First-principles data

## As1 In2 P1 (space group R$\bar{3}$m, No. 166)
DFT-PBEsol results
density of electronic states g(E) within roughly 0.4 eV on either side of the Fermi level: 0.477 states/eV per atom

## HfTi$_2$Nb$_3$N$_6$ (hafnium titanium niobium nitride) (space group Pmm2, No. 25)
DFT-r2SCAN results
density of electronic states g(E) within roughly 0.4 eV on either side of the Fermi level: 0.375 states/eV per atom

## Ti$_8$C$_5$ (titanium carbide) (space group R$\bar{3}$m, No. 166)
AM05 results
density of electronic states g(E) within roughly 0.4 eV on either side of the Fermi level: 0.494 states/eV per atom

## As2 Cu4 P2 Ti1 (space group P4/mmm, No. 123), neutral P vacancy (VP) (8-fold site), 36-atom supercell
DFT-r2SCAN results
density of electronic states g(E) within roughly 0.4 eV on either side of the Fermi level: 0.393 states/eV per atom

## PtPd$_2$NiGe$_4$ (platinum palladium nickel germanide) (space group Pm, No. 6)
DFT-PBE results
density of electronic states g(E) within roughly 0.4 eV on either side of the Fermi level: 0.324 states/eV per atom

## Au-Cu-Sn compound AuCuSn$_2$ (space group P$\bar{3}$m1, No. 164), Hg substitutional on Au (HgAu), x_Hg = 25%
LAK results
remark: doubtful: differences from other cells or methods may come from unequal k-meshes, smearings or other settings
density of electronic states g(E) within roughly 0.4 eV on either side of the Fermi level: 0.328 states/eV per atom

## Al-Cu compound Al$_2$Cu (space group P$\bar{3}$m1, No. 164)
DFT-PBE results
density of electronic states g(E) within roughly 0.4 eV on either side of the Fermi level: 0.265 states/eV per atom

## NbMoGe$_4$ (niobium molybdenum germanide) (space group Pmc2$_1$, No. 26)
DFT-PBEsol results
density of electronic states g(E) within roughly 0.4 eV on either side of the Fermi level: 0.369 states/eV per atom

## ZrTaC$_2$ (zirconium tantalum carbide) (space group R$\bar{3}$m, No. 166), neutral Zr on the Ta site (ZrTa), 28-atom supercell
DFT-PBE results
density of electronic states g(E) within roughly 0.4 eV on either side of the Fermi level: 0.270 states/eV per atom

## As3 B1 Ga1 In1 (space group P3m1, No. 156), neutral As vacancy (VAs) (next to 3 B and 1 In), 24-atom supercell
DFT-PBEsol results
density of electronic states g(E) within roughly 0.4 eV on either side of the Fermi level: 0.127 states/eV per atom

## C1 Ge4 Si7 (space group Cm, No. 8), neutral Si vacancy (VSi) (site 1 of 7), 36-atom supercell
DFT-PBEsol results
density of electronic states g(E) within roughly 0.4 eV on either side of the Fermi level: 0.197 states/eV per atom

## Ta-Mn-Fe compound TaMnFe$_4$ (space group P6$_3$mc, No. 186), Hf substitutional on Ta (HfTa), x_Hf = 25%
DFT-PBEsol results
density of electronic states g(E) within roughly 0.4 eV on either side of the Fermi level: 1.179 states/eV per atom
spin polarisation near the Fermi level: -5.11 %
total magnetization of the cell: 32.3 μ_B
largest atomic spin magnetic moment: 3.118 μ_B